Simulation summary

compound & space group & system & theory & remark & result \\
\hline
trigonal CaP2Zn2 & P-3m1 & - & GGA-PBEsol & doubtful & static εr 19.2 \\
tetragonal C2FV3 & P-4m2 & -2.4% biaxial strain in the (001) plane & GGA-PBE & - & strain perpendicular to the (001) plane 1.898 % \\
tetragonal Cr3MoO12 & P4mm & - & GGA-PBEsol & - & volume 13.8 Å³ per atom \\
fluorite CaF2 & - & +1% biaxial strain in the (001) plane, other dimensions held & GGA-PBE & - & effective mass of electrons 0.55 m₀ \\
GaAl3B2As6 & Cm & -1% biaxial strain in the (001) plane & HSEsol & - & calculated band gap 1.01 eV \\
trigonal AlP2Sc & P3m1 & - & DFT-LDA & - & calculated band gap 1.52 eV \\
tetragonal FeMnNi5Pd & P4/mmm & +1.6% biaxial strain in the (100) plane, other dimensions held & GGA-PBEsol & - & magnetic moment per atom 1.23 μB/atom \\
MgCdW2O8 & P2 & +3.6% uniaxial strain along [001], other dimensions held & GGA-PBEsol & doubtful & orientationally averaged effective hole mass (harmonic average) 1.750 m₀ \\